First-principles data

Q: What does PET-OMat-S (machine-learned potential) give for Ga4AlAsSb4 (Imm2)?
A: The minimum optical phonon frequency ω_min at the Γ point (imaginary modes negative) is 45.10 1/cm.

Q: What does PBEsol give for V3W2Al (P4/mmm)?
A: The minimum optical phonon frequency ω_min at the Γ point (imaginary modes negative) is 106.3 1/cm.

Task: estimate the HSE06 result for orthorhombic Al₂CuPt (Cmme).
Answer: minimum optical phonon frequency ω_min at the Γ point (imaginary modes negative) 88.05 1/cm

Task: estimate the MACE-MPA-0 (machine-learned potential) result for tetragonal AlSc₂Zn (P4/mmm).
Answer: minimum optical phonon frequency ω_min at the Γ point (imaginary modes negative) 137.2 1/cm

Task: estimate the PBEsol result for hexagonal C₂InOTi₄ (P6̄m2).
Answer: minimum optical phonon frequency ω_min at the Γ point (imaginary modes negative) 82.66 1/cm

Q: What does PBEsol give for tetragonal HgPt₂Sc (P4/mmm)?
A: The minimum optical phonon frequency ω_min at the Γ point (imaginary modes negative) is 85.81 1/cm.

Task: estimate the PBEsol result for MgMo5S8 (F-43m).
Answer: minimum optical phonon frequency ω_min at the Γ point (imaginary modes negative) 91.90 1/cm

Q: What does PBEsol give for Nb3Pd (Pm-3n)?
A: The minimum optical phonon frequency ω_min at the Γ point (imaginary modes negative) is 82.64 1/cm.